Simulation summary

Q: What does DFT-HSE06 give for In substituting for Cu in CuPN2 (I-42d) (25% In)?
A: The calculated widest gap near the Fermi level is 1.255 eV and the calculated gap between filled and empty levels is 0.955 eV.

Task: estimate the DFT-HSE06 result for the GaMn2Ge (110) surface (I4mm, no. 107) (t_film = 3.8 Å).
Answer: calculated band gap 0.00 eV

Q: What does PBEsol+DMFT give for alpha-NiK3O2?
A: The largest lasting moment of a d shell in the paramagnet is 1.036 μB and the largest instantaneous moment of a d shell is 1.187 μB.

Q: What does DFT-r2SCAN give for the Ga2Zn2Pt2Mg (11-20) surface (R-3m, no. 166) (t_film = 6.5 Å)?
A: The calculated band gap is 0.00 eV.

Task: estimate the DFT-PBEsol result for the Sr3GeO (100) surface (Pnma, no. 62) (t_film = 14.2 Å) (remark: doubtful: the gap is so narrow that the bands may be crossed or inverted).
Answer: calculated band gap 0.05 eV

Task: estimate the DFT (LDA) result for TiAl3 (titanium trialuminide) (Fmmm, no. 69).
Answer: density of states within about 0.4 eV of the Fermi level 0.454 states/eV per atom

Q: What does DFT-r2SCAN give for the Cd_{Sn} defect in Sn4AuPd (P4/mmm, no. 123) (6.25% Cd substitution)?
A: The density of states within about 0.4 eV of the Fermi level is 0.380 states/eV per atom.

Q: What does DFT-r2SCAN give for the Sb_{Se} defect in Bi2Ba5OSe (P4/mmm, no. 123) (substitution level 1/4) (remark: doubtful)?
A: The substitution energy is 2.40 eV.

Q: What does DFT-HSE06 give for the CuZr4As (101) surface (P4/mcc, no. 124) (t_film = 8.3 Å)?
A: The work function is 3.53 eV.

Task: estimate the DFT-r2SCAN result for CuCoSi (P-62m).
Answer: density 7.334 g/cm³, mean distance to the nearest neighbour 2.299 Å, lattice constant a 6.083 Å, lattice constant c 3.191 Å and mean distance from Cu to its 15 nearest neighbours 2.729 Å

Task: estimate the SevenNet-0 (machine-learned potential) result for Fe2S3 (diiron trisulfide) (R-3c, no. 167) (remark: doubtful: it relaxed to a cell whose proportions differ from the given one's by over 8%).
Answer: formation energy -0.43 eV/atom

Task: estimate the DFT-HSE06 result for the V_{Nb}^0 defect (next to 8 Nb) in Nb9Ta7 (Pm-3m, no. 221) (32-atom supercell, Nb-rich conditions) (remark: doubtful: it includes the strain energy of another functional's geometry).
Answer: formation energy 2.46 eV